Within transition-state theory on HSE06-D3(BJ)//r2SCAN+rVV10 with a CCSD(T) cluster correction, the reaction Ge-O-H* + ZnEt2 → Ge-O-ZnEt* + C2H6 (next cycle's ligand exchange; following O-H* + GeCl4 → O-GeCl3* + HCl and then O-GeCl3* + H2O → O-GeCl2(OH)* + HCl and then O-GeCl2(OH)* + H2O → O-GeCl(OH)2* + HCl and then O-GeCl(OH)2* + H2O → O-Ge(OH)3* + HCl; the grafted Ge is bonded to one O of the surface) on α-cristobalite SiO2(101) with 4.9 single silanols per nm² (1.63 nm² cell) (remark: r2SCAN+rVV10 missed its lab check on barriers) is found to have a base-10 logarithm of the forward reaction rate constant (s⁻¹) from the adsorbed complex at 300 °C of 6.3 and a base-10 logarithm of the forward reaction rate constant (s⁻¹) from the adsorbed complex at 400 °C of 7.2.

The reaction BCl2* + H* → BCl* + HCl(g) (elimination from an adsorbed fragment; the group's Cl leaves with the other site's H, and its B atom bonds to that site) at the two atoms of one dimer (Ge-BCl2 and Ge-H) on otherwise H-covered Ge(001)-2×1 (2.56 nm² cell) was studied in transition-state theory on r2SCAN+rVV10 (remark: not checked against measurements), where its common logarithm of the reaction rate constant over the barrier (s⁻¹) at T = 300 °C equals -7.0, its common logarithm of the reaction rate constant over the barrier (s⁻¹) at T = 400 °C equals -3.9 and its common logarithm of the reaction rate constant over the barrier (s⁻¹) at T = 500 °C equals -1.7.

The etch step (*N)2(*NH)SiF + HF(g) + HF(g) → (*N)2SiF2···*NH2 + HF(g) (HF adding across the Si-N back bond (to *NH), with a second HF as the proton's relay) on Si3N4(0001) (β phase) covered by NH2 at 6.0 per nm² and NH at 6.0 per nm² (simulation cell with a 1.50 nm² cross-section parallel to the surface) was studied in transition-state theory on r2SCAN+rVV10 (remark: this method missed its lab check on barriers; a higher saddle may lie on the way; the products lie above the transition state), where its log10 of the surface reaction rate constant in s⁻¹ at 25 °C, from the adsorbed state equals -6.2, its log10 of the surface reaction rate constant in s⁻¹ at 250 °C, from the adsorbed state equals 1.6 and its log10 of the surface reaction rate constant in s⁻¹ at 600 °C, from the adsorbed state equals 5.8.